Simulation summary

Calculations on a Ga atom (bonded to 4 O; 3.33 Å from the defect) at interstitial H (charge -1; as H on metal; nearest metals Zn at 1.6 Å, Ga at 1.7 Å, Zn at 3.0 Å, Zn at 3.2 Å and Ga at 3.3 Å) in amorphous InGaZnO₄ with r2SCAN meta-GGA (remark: such values missed their lab check; a learned potential made the glass; usually not the lowest form at this charge) yield a ⁷¹Ga quadrupole coupling C_Q (eQV_zz/h) of 15.9 MHz and an EFG tensor asymmetry of 0.64.